When rhombohedral TlYSTe [R3m, #160] is calculated with HSE06 hybrid DFT, the elastic Debye temperature is 163.3 K.
When PdB [I41/amd] is calculated with PET-MAD-S 1.6 (machine-learned potential), the volume is 10.3 Å³/atom.
When rhombohedral Lu₂AsBi [R3̄m, #166] (+2.4% (0001) biaxial strain, out-of-plane dimension fixed) is calculated with r2SCAN meta-GGA, the density of states within about 0.2 eV of the Fermi level is 0.124 states/eV per atom, the energy relative to the unstrained cell is 14.85 meV/atom and the mean in-plane stress, positive in tension is 3.627 GPa.
When hexagonal GaTa₂ZrC₂ [P6₃mc, #186] is calculated with r2SCAN meta-GGA, the volume is 13.9 Å³/atom.